DFT results

1. Ga_Al near the a-Al₂O₃/a-InGaZn₄O₇ interface, 0.0 Å into the amorphous InGaZn4O7 from interface 2, at a site bonded to 4 O, Fermi level at the VBM of amorphous InGaZn4O7, against α-Ga and fcc Al: HISS (remark: one site in one model; a hybrid's energy for a metal is a doubtful reference; not checked against measurements) defect formation energy in charge state 0 3.15 eV
2. H adatom on Ru(101̄5) precovered with 7.4 CH₃ per nm², A = 1.35 nm²: r2SCAN+rVV10//rev-vdW-DF2 (remark: the same calculation in rev-vdW-DF2 missed its lab check on clean surfaces) formation energy referenced to gas-phase H₂ -0.52 eV, weakening of adsorption relative to the clean surface (positive if weaker) 0.24 eV
3. TiO(CH3CH(CH3)O)2 adsorbed on N/Ti-terminated TiN(100): r2SCAN+rVV10//rev-vdW-DF2 (remark: the same calculation in rev-vdW-DF2 missed its lab check) E_f (vs. Ti(s), CH₄(g), H₂O(g), H₂(g)) -1.69 eV
4. Ti(cyclo[CCHCHCHCH])Cl3 adsorbed on Si/Ti-terminated C54-TiSi2(131) (axes a < b < c): optB88-vdW//rev-vdW-DF2 (remark: the same calculation in rev-vdW-DF2 missed its lab check; an adsorbate's ring lies on the surface, and has nearly left its metal; close to its periodic image, so may depend on the cell's size; some starts fell apart, so it may be short-lived) E_f (vs. Ti(s), CH₄(g), HCl(g), H₂(g)) -1.68 eV
5. NiCl adsorbed on Ni/Si-terminated NiSi(111) precovered with 7.8 Ni per nm², 1.16 nm² cell: RPBE//rev-vdW-DF2 (remark: the same calculation in rev-vdW-DF2 missed its lab check on clean surfaces) formation energy relative to Ni(s), HCl(g) and H₂(g) -1.30 eV, weakening of adsorption relative to the clean surface (positive if weaker) 0.31 eV
6. fluorine interstitial (F_i) in a-In-Ga-Zn-O with In:Ga:Zn = 1:1:4, site where it relaxes to a fluoride ion in the -1 charge state, d(F–Zn) = 2.12 Å, d(F–In) = 2.20, 2.45 Å, E_F = E_C, μ_F = ½E(F₂): DFT-HSE06 (remark: a learned potential made the glass; not checked against measurements; one site in one model) formation energy in charge state -1 -3.53 eV
7. CCCC(CF₂)O adsorbed on the Al/Cu-terminated (001) surface of η2-CuAl, indexed with b < c < a: optB88-vdW//rev-vdW-DF2 (remark: the same calculation in rev-vdW-DF2 missed its lab check) E_form using CH₄, H₂O, HF and H₂ gases as references 8.33 eV
8. Ga at the Si site near the SiO₂-on-GaN polar-face interfaces, 2.0 Å into the amorphous SiO2 from interface 2, the N face, (000-1), of GaN against SiO2, at a site bonded to 1 N + 3 O, Fermi level at the VBM of GaN, against α-Ga and Si: DFT-HSE06 (remark: one site in one model; a hybrid's energy for a metal is a doubtful reference; not checked against measurements) defect formation energy in charge state +1 3.71 eV, defect formation energy in charge state 0 4.15 eV, defect formation energy in charge state -1 5.29 eV
9. CH2C adsorbed on Ir(111) precovered with 3.9 N per nm², 1.03 nm² cell: optB88-vdW//rev-vdW-DF2 (remark: the same calculation in rev-vdW-DF2 missed its lab check on clean surfaces) formation energy referenced to gas-phase CH₄ and H₂ 1.84 eV, weakening of adsorption relative to the clean surface (positive if weaker) 0.40 eV
10. AlH adsorbed on Al/Ru-terminated RuAl(110): RPBE//rev-vdW-DF2 (remark: the same calculation in rev-vdW-DF2 missed its lab check) formation energy from bulk Al and gaseous H₂ -0.95 eV
11. N(CH₃)₂ adsorbed on Al-terminated Al₃Ti(110) precovered with 11.4 C per nm², A = 1.4 nm²: r2SCAN+rVV10//rev-vdW-DF2 (remark: the same calculation in rev-vdW-DF2 missed its lab check on clean surfaces; the surface itself rearranges; an adsorbed state may be short-lived; may include a further rebuilding of the surface) formation energy E_f with respect to gaseous CH₄, NH₃ and H₂ -0.36 eV, weakening of adsorption relative to the clean surface (positive if weaker) -1.31 eV
12. As_Ga defect near the Al₂O₃/In₀.₅Ga₀.₅As(001) interface with cation termination, 0.6 Å into the In0.5Ga0.5As from interface 1, the upper cation-terminated (001) face of In0.5Ga0.5As against Al2O3, at a site bonded to 2 As + 2 O, Fermi level at the VBM of In0.5Ga0.5As, against grey As and α-Ga: DFT-r2SCAN (remark: one site in one model; not checked against measurements) defect formation energy in charge state +2 1.64 eV, defect formation energy in charge state -1 3.23 eV
13. N_O near the a-Al₂O₃/a-InGaZnO₄ interface, 1.8 Å into the amorphous InGaZnO4 from interface 2, at a site bonded to 2 In + 2 Zn, Fermi level at the VBM of amorphous InGaZnO4, against N2 molecules and O2 molecules: DFT-r2SCAN (remark: one site in one model; includes a wider rearrangement of the stack; not converged with the cell's size; not checked against measurements) defect formation energy in charge state +2 3.60 eV
14. HfCp2Cl adsorbed on Hf/N-terminated HfN(100): optB88-vdW//rev-vdW-DF2 (remark: the same calculation in rev-vdW-DF2 missed its lab check) E_f (vs. Hf(s), CH₄(g), HCl(g), H₂(g)) 6.04 eV
15. CH₂CHCH₂ adsorbate on NiAl(100), Al-terminated: r2SCAN+rVV10//rev-vdW-DF2 (remark: the same calculation in rev-vdW-DF2 missed its lab check) formation energy referenced to gas-phase CH₄ and H₂ 1.59 eV
16. adsorbed Al(CH₃CH(CH₂)CH₃)F on Ni₂Al₃(101̄1) with Al termination: rev-vdW-DF2 (remark: this method missed its lab check) E_f (vs. Al(s), CH₄(g), HF(g), H₂(g)) -0.09 eV
17. adsorbed CCHCHC on Rh(211) with preadsorbed O at 5.6 atoms/nm², A = 1.07 nm²: RPBE//rev-vdW-DF2 (remark: the same calculation in rev-vdW-DF2 missed its lab check on clean surfaces; the layer rearranges into a higher form than its reference, and a lower one may exist; the search may have missed a lower arrangement of the layer) formation energy referenced to gas-phase CH₄ and H₂ 6.03 eV, weakening of adsorption relative to the clean surface (positive if weaker) 0.74 eV
18. Si on Hf's site near the interface of monoclinic HfO2(001) on amorphous SiO2, 5.8 Å into the monoclinic HfO2 from interface 1, at a site bonded to 7 O, Fermi level at the VBM of monoclinic HfO2, against Si and hcp Hf: DFT-r2SCAN (remark: one site in one model; includes a wider rearrangement of the stack; not checked against measurements) defect formation energy in charge state +2 4.06 eV
19. oxygen interstitial near the heterointerface of an amorphous HfO₂ film on amorphous InGa₃Zn₂O₈, 6.3 Å into the amorphous InGa3Zn2O8 from interface 1, bonded to 1 Ga + 1 O at charge +1, bonded to 1 Ga + 1 In + 2 Zn at charge -2, Fermi level at the VBM of amorphous InGa3Zn2O8, against O2 molecules: HISS (remark: one site in one model; not checked against measurements) defect formation energy in charge state +1 -1.13 eV, defect formation energy in charge state 0 0.57 eV
20. fluorine-on-oxygen substitutional defect in amorphous indium-gallium-zinc oxide (In:Ga:Zn molar ratio of 1:4:1), O site, originally CN = 3 with r(O–Ga) = 1.82, 1.83 Å and r(O–Zn) = 2.02 Å, E_C − E_F = 0, w.r.t. ½F₂ and ½O₂: HISS (remark: a learned potential made the glass; not checked against measurements; one site in one model; it settled at another place or with other bonds; includes a lasting rearrangement of the glass) formation energy in charge state +1 -0.07 eV
21. interstitial H near the interface of Al2O3 on Al0.25Ga0.75N(0001), 4.6 Å into the amorphous Al2O3 from interface 2, the N face, (000-1), of Al0.25Ga0.75N against Al2O3, bonded to 1 O at charge +1, bonded to 1 Al at charge -1, Fermi level at the VBM of Al0.25Ga0.75N, against H2 molecules: HISS (remark: one site in one model; its depth differs with its charge; not checked against measurements) defect formation energy in charge state +1 -2.95 eV
22. interstitial oxygen in amorphous gallium zinc oxide (Ga:Zn = 1:2), at a site where it rests at charge 0 as a peroxide ion, with O bonded to Zn at 1.97 Å, Zn at 2.04 Å, Zn at 2.20 Å, and O bonded to Zn at 2.01 Å, Ga at 2.20 Å, Zn at 2.50 Å, Fermi level at the conduction band minimum, against ½O2: DFT-HSE06 (remark: a learned potential made the glass; not checked against measurements, and a related check on crystals missed; one site in one model) formation energy in charge state -2 -1.78 eV
23. Hf(CH3O)(MeCp) adsorbed on Si-terminated HfSi(210) (axes b < c < a): rev-vdW-DF2 (remark: this method missed its lab check) E_f (vs. Hf(s), CH₄(g), H₂O(g), H₂(g)) 3.41 eV
24. atomic O on Al-precovered (11.7 nm⁻²) Al/Ir-terminated IrAl(110), A = 1.02 nm²: RPBE//rev-vdW-DF2 (remark: the same calculation in rev-vdW-DF2 missed its lab check on clean surfaces) formation energy referenced to gas-phase H₂O and H₂ -1.61 eV, weakening of adsorption relative to the clean surface (positive if weaker) -1.70 eV
25. interstitial H near the interface of Al2O3 on Si(001), 0.0 Å into the amorphous Al2O3 from interface 2, the lower (001) face of Si against Al2O3, bonded to 1 Si at charge +1, bonded to 1 Si at charge -1, Fermi level at the VBM of Si, against H2 molecules: HISS (remark: one site in one model; its rebonding leaves an atom further out short of a bond; not checked against measurements) defect formation energy in charge state 0 1.27 eV
26. SiH₃SiHSiH₃ on the Si-terminated CoSi₂(111) surface with a precoverage of 3.4 EtCp per nm², A = 1.49 nm²: rev-vdW-DF2 (remark: this method missed its lab check on clean surfaces; an adsorbate has partly split; the layer has a lower arrangement that the search missed) formation energy referenced to gas-phase SiH₄ and H₂ 0.58 eV
27. oxygen interstitial near the heterointerface of an amorphous Al₂O₃ film on amorphous InGa₃Zn₂O₈, d = 6.9 Å from interface 2 into a-InGa₃Zn₂O₈, bonding: 2 O (q = +2), 1 Ga + 2 In (q = -2), E_F = VBM of a-InGa₃Zn₂O₈, reference: molecular O₂: DFT-HSE06 (remark: one site in one model; includes a wider rearrangement of the stack; the defect moves or rebonds away from this site; not converged with the cell's size; its depth differs with its charge; not checked against measurements) defect formation energy in charge state -1 3.22 eV
28. interstitial chlorine in amorphous InGaZnO₄ quenched at 3 K/ps, where at net charge -1 it sits as a chloride ion forming 2.47 Å, 2.59 Å and 2.83 Å Cl–Zn bonds, electron chemical potential at the CBM, referred to (1/2)Cl₂: HSE06 (relaxed in HSE06) (remark: a learned potential made the glass; not checked against measurements; one site in one model; includes a lasting rearrangement of the glass) formation energy in charge state -1 -0.73 eV
29. CH adsorbed on Si-terminated Mo₃Si(110) precovered with 11.8 N per nm², A = 1.35 nm²: optB88-vdW//rev-vdW-DF2 (remark: the same calculation in rev-vdW-DF2 missed its lab check on clean surfaces; the surface itself rearranges; the layer rearranges into a higher form than its reference, and a lower one may exist; the layer has a lower arrangement that the search missed; may include a further rebuilding of the surface) formation energy referenced to gas-phase CH₄ and H₂ 0.81 eV, weakening of adsorption relative to the clean surface (positive if weaker) -0.50 eV
30. Ga vacancy near the HfO₂/GaN(0001) interface, GaN side of interface 1, 6.1 Å in, Ga-face GaN(0001) in contact with HfO₂, bonded to 4 N, E_F at VBM of GaN, against α-Ga: DFT-HSE06 (remark: one site in one model; not converged with the cell's size; a hybrid's energy for a metal is a doubtful reference; not checked against measurements) defect formation energy in charge state -3 12.63 eV
31. CCCHCC* on Al/Cu-terminated θ-CuAl₂(101): r2SCAN+rVV10//rev-vdW-DF2 (remark: the same calculation in rev-vdW-DF2 missed its lab check) formation energy referenced to gas-phase CH₄ and H₂ 9.31 eV
32. hydrogen interstitial near the heterointerface of an amorphous Y₂O₃ film on amorphous SiO₂, 3.9 Å inside a-SiO₂ from interface 1, coordinated by 1 O (q = +1) or 1 Si (q = -1), E_F = E_V of a-Y₂O₃, H₂ molecule reference: DFT-r2SCAN (remark: one site in one model; not checked against measurements) defect formation energy in charge state +1 -0.79 eV, defect formation energy in charge state 0 2.26 eV